DFT results

r2SCAN+rVV10 run on mackinawite (iron monosulfide) finished: elastic constant C13 = 21.96 GPa, elastic constant C33 = 39.83 GPa, elastic constant C44 = 13.68 GPa, Poisson's ratio (Hill average) = 0.259
rev-vdW-DF2 run on MnVN2Br2 (P-6m2), +0.75% biaxial strain in the (0001) plane finished: lattice constant a = 3.340 Å, lattice constant c = 10.79 Å, density = 4.680 g/cm³, mean distance to the nearest neighbour = 2.130 Å, shortest distance from Br to its first shell of neighbours = 2.610 Å, longest distance from Br to its first shell of neighbours = 2.610 Å
r2SCAN+rVV10 run on hexagonal InScAsI (P-6m2, #187), under 1 GPa finished: theoretical band gap = 0.00 eV
PBE run on GaAs, sheet (remark: doubtful) finished: work function = 5.21 eV
PBE run on rhombohedral AuCrO2 (R-3m, #166) finished: formation energy = -1.26 eV/atom
LDA run on tetragonal TiAg (P4/nmm, #129) finished: lowest optical phonon at the zone centre (negative if imaginary) = 148.6 cm⁻¹
PBE run on monoclinic Pt3Ni4 (Cm, #8), FM state finished: formation energy = -0.07 eV/atom
PBEsol run on LiTaS3 (Amm2) finished: volume = 22.5 Å³/atom
PBE run on La2Fe4Si3Sb (P4mm) finished: volume = 17.3 Å³/atom
MACE-MPA-0 (machine-learned potential) run on rhombohedral ScAl3O6 (R3, #146) (remark: without LO-TO splitting) finished: highest zone-center phonon = 704 cm-1
LDA run on cubic LiAgGa2 (Fm-3m, #225), in the unit cell of LiPdGa2 finished: density of states within about 0.2 eV of the Fermi level = 0.261 states/eV per atom, mean Fermi velocity = 11.38 10⁵ m/s
PBEsol run on rhombohedral HfV (R-3m, #166) finished: density = 10.91 g/cm³, mean distance to the nearest neighbour = 2.868 Å, lattice constant a = 2.958 Å, lattice constant c = 13.82 Å, mean distance from the Hf site to its 12 nearest neighbours = 2.913 Å
LDA run on trigonal Cd4SSe2Te (P3m1, #156) (remark: without LO-TO splitting) finished: highest zone-center phonon = 287 cm-1
r2SCAN+rVV10 run on tetragonal Sr2ZnOsO6 (P4/mmm, #123) finished: density of states within about 0.2 eV of the Fermi level = 0.532 states/eV per atom
PBE run on orthorhombic InGaAlN3 (Cmc2_1, #36), under 10 GPa finished: electron effective mass = 0.20 m_e
PBE run on RuCoNiSi6 (P3m1), +1.5% biaxial strain in the (0001) plane (remark: doubtful) finished: energy relative to the unstrained cell = 4.398 meV/atom
SevenNet-0 (machine-learned potential) run on tetragonal MnCoNi6 (P4/mmm, #123), (001) in-plane biaxial strain of +0.8% finished: volume = 11.1 Å³/atom
PBEsol run on dicesium oxide, 2D slab finished: lattice constant a = 4.127 Å, mean distance to the nearest neighbour = 2.822 Å, height between the outermost atoms = 3.024 Å
HSE06 run on bismuth(III) chloride, 2D slab finished: theoretical smallest direct gap = 4.385 eV
r2SCAN run on orthorhombic W4Ag3 (Fmm2, #42), under uniaxial strain of -1.5% in the [001] direction finished: density of states within about 0.2 eV of the Fermi level = 0.551 states/eV per atom, energy relative to the unstrained cell = 2.521 meV/atom, uniaxial stress, positive in tension = -3.373 GPa
EAM (force field) run on Fe2CuNi5 (Pmmm), -0.5% biaxial strain in the (001) plane finished: energy relative to the unstrained cell = 0.273 meV/atom, mean in-plane stress, positive in tension = -0.791 GPa
PBE run on trigonal GaInBN3 (P3m1, #156) finished: volume = 11.2 Å³/atom
LDA run on monoclinic GaVS2Se2 (Pm, #6), under +1.2% shear between [001] and [010] finished: density of states within about 0.2 eV of the Fermi level = 0.513 states/eV per atom
GFN1-xTB (tight binding) run on rhombohedral Cu7Al (R-3m, #166), (11-20) in-plane biaxial strain of -0.8% finished: energy relative to the unstrained cell = 0.195 meV/atom, mean in-plane stress, positive in tension = -0.436 GPa